DFT results

We ran optB86b-vdW on r2SCAN geometries on dissolved Ga in TaN (P-62m) (rich limits set by the pure elements or spontaneous vacancies, ignoring other compounds) (remark: the same calculation in r2SCAN missed its lab check; may not be converged with the cell's size; this route is in doubt) and found that its activation energy for Ta-vacancy-mediated diffusion at equilibrium under Ta-rich conditions, referenced to the most stable site is 7.36 eV and its equilibrium activation energy for diffusion by the Ta vacancy mechanism, relative to its most stable site (N-rich limit) is 4.68 eV.